Simulation summary

Formula & Symmetry & Case & Functional & Remark & Isotropic ²³Na hyperfine coupling a [MHz] & Axial ²³Na hyperfine coupling b (A∥ = a + 2b) [MHz] \\
\hline
α-quartz SiO$_2$ & P3$_2$21, no. 154 & Na$_{\mathrm{i}}$-Zr$_{\mathrm{Si}}$, charge 0, spin 1/2, about C1 symmetry, nucleus: Na with 6 O at 2.14 to 2.47 Å, part of the defect, 3.16 Å from the atom with the most spin & r2SCAN on HSE06 geometries & this charge is never the stable one; the isotropic part lacks core polarization & 12.3 & 0.52 \\